Calculations on Rh(Ni) in NiBa3O4 (R-3c) (1/4 substitution) with HSE06 (remark: doubtful: the moment doesn't fit the electron count, so bands are partly filled on this k-mesh) yield a calculated widest gap near the Fermi level of 2.047 eV, a calculated gap between filled and empty levels of 0.000 eV, a net spin moment of the cell of 6 μB and a largest spin moment on one atom of 1.521 μB.

With PBEsol, we obtain for In(Ge) in Nb2Zr3Ge3 (P63/mcm) (1/12 substitution) a substitution energy of 1.66 eV.

With GAM, we obtain for neutral V(Pt) (site 2 of 3) in Zn4Pt5Zr (P4/mmm) (40-atom simulation cell) a density of states within about 0.4 eV of the Fermi level of 0.373 states/eV per atom.

With optB86b-vdW, we obtain for the (010) surface of YB2C (Pbam) (10.2 Å film) a calculated band gap of 0.00 eV.

Calculations on InKGe2O6 (C2/c) with PBEsol yield a volume of 13.4 Å³ per atom.

With r²SCAN, we obtain for a neutral In vacancy (site 1 of 4) in In4Al3P6As (P1) (28-atom cell, from the pure elements) a formation energy of 4.81 eV.

Calculations on Ti(Hf) in ordered Hf0.2Zr0.8Zn (P4/mmm) (1/4 substitution) with HSE06 (remark: doubtful: it includes the strain energy of another functional's geometry) yield a substitution energy of 0.13 eV.

Calculations on Ta(Hf) (site 2 of 3) in InTiHf3 (Cmcm) (8.33% Ta doping) with r²SCAN yield a lattice constant a of 4.121 Å, a lattice constant b of 22.87 Å, a lattice constant c of 4.404 Å, a mean distance from the doped site to its 12 nearest neighbours of 3.062 Å and a change in volume per atom of -1.121 %.